1. GeSb2Se2Te2, freestanding sheet: DFT (r2SCAN) (remark: doubtful) CBM depth below vacuum 3.95 eV
2. CoAl3 [P4/mmm]: DFT-PBEsol V/N 13.4 A^3/atom
3. Pb3ZrTi2O9 [No. 8], +1% biaxial strain in the (001) plane, other dimensions held: DFT-PBEsol (remark: doubtful) conduction-band effective mass 0.92 m_0
4. elpasolite Cs2LiLaCl6 [No. 225]: PBE0@PBE (remark: doubtful: the result may have an error that comes from the set-up or the analysis) calculated band gap 9.00 eV
5. MoReSe3Te [No. 156], at 6 GPa: rev-vdW-DF2 DOS within ~0.2 eV of E_F 0.553 states/eV per atom, near-E_F spin polarization 8.19 %, highest spin magnetic moment among all atomic sites 0.261 μB
6. Ga6SbBi5 [No. 25], +0.8% uniaxial strain along [100]: DFT (r2SCAN) V/N 31.6 A^3/atom
7. rock salt NiO, -3% biaxial strain in the (110) plane, other dimensions held: DFT-PBE calculated band gap 0.00 eV; vs experiment: unstrained NiO (NaCl type, Fm-3m): band gap = 4.0 eV
8. MgMn4O8 [No. 166]: WC V/N 10.4 A^3/atom
9. VMoS5 [No. 107], at 8 GPa: DFT-PBE DOS within ~0.2 eV of E_F 0.626 states/eV per atom
10. Zn2Hg2Se3Te [No. 6], at 4 GPa: PET-MAD-S 1.6+D3(BJ) (machine-learned potential) V/N 25.2 A^3/atom
11. LaYScAlO6 [No. 146], +2.4% biaxial strain in the (10-10) plane: PET-MAD-S 1.6 (machine-learned potential) V/N 12.1 A^3/atom
12. LaAu2Si2 [No. 139]: MS2 DOS within ~0.2 eV of E_F 0.265 states/eV per atom